First-principles data

glaserite-type Cr2K3NaO8, ε = -3% along [0001], all other strain components zero by LDA → computed smallest direct gap 3.004 eV
MgTe2Zn [P3m1, no. 156] by GGA-PBE → computed E_gap 1.4 eV
AsNb2P [Imm2, no. 44], +0.75% uniaxial deformation along [001] by PET-OMat-S (machine-learned potential) → cell volume per atom 17 A^3/atom
HTaV [Cm, no. 8] by MACE-MPA-0 (machine-learned potential) → ΔEf -0.2 eV per atom
BiS2Se2Ta, isolated sheet by GGA-PBE → lattice parameter along the a axis 3.527 angstrom, b-axis lattice constant 6.780 angstrom, average nearest-neighbor distance 2.587 angstrom, thickness d from the bottommost to the topmost atom 3.496 angstrom
AsGa2P [Pmc2_1, no. 26], ε = +3.6% along [010], all other strain components zero by HSE06@PBE → computed smallest direct gap 1.232 eV [observed: GaP0.5As0.5 (alloy, F-43m): smallest direct gap = 2.04 eV (polycrystal, 1e+17 carriers per cm³, 300 K, electroreflectance)]
AlGa2LuO6 [R3, no. 146] by GGA-PBEsol → electron band mass 0.31 mₑ
S3Sb2, isolated sheet, strained +1% along both in-plane axes by r²SCAN+D4 → CBM depth below vacuum 4.7 eV
PtSe4V [C2/m, no. 12] by PBE+D3(BJ) → cell volume per atom 20 A^3/atom
Au2CsGe8Rb5 [Pmm2, no. 25], -2.4% (001) biaxial strain by PBE0@PBE (remark: doubtful: the step to a band edge, which was taken from another method's bands, may not hold here) → computed smallest direct gap 2.097 eV
Al5V [R-3c, no. 167] by PET-MAD-S 1.6 (machine-learned potential) → ΔEf -0.2 eV per atom
HfO4Ti [P-42_1m, no. 113], +1.2% (001) biaxial strain by GGA-PBEsol → lattice parameter along the a axis 4.768 angstrom, unit-cell edge length c 6.115 angstrom, crystallographic density Dx 6.938 g/cm3, average nearest-neighbor distance 1.969 angstrom, shortest O–neighbor distance in the first coordination shell 1.931 angstrom, longest center-to-vertex distance in the O coordination polyhedron 2.084 angstrom [observed: unstrained HfO4Ti (Pbcn): density = 7.21 g/cm³]
Re2Se3S, sheet, +1.5% biaxial strain in its plane by GGA-PBEsol → harmonic mean of the directional hole effective masses 0.989 mₑ, energy relative to the unstrained structure 6.733 meV per atom, average in-plane stress (tensile positive) 2.435 N/m
O4SiSn [Pnc2, no. 30] by rigid-ion Morse (force field) (remark: doubtful: it relaxed to a cell whose proportions differ from the given one's by over 8%) → K0 176 GPa
CdHfO3 [Cm, no. 8] by SevenNet-0 (machine-learned potential) → cell volume per atom 13 A^3/atom
BaO6SrTi2 [P4/mmm, no. 123] by SevenNet-l3i5 (machine-learned potential) → cell volume per atom 13 A^3/atom